Computed values

RbKZrF6 (P312); DFT (PBEsol); formation energy: -3.40 eV/atom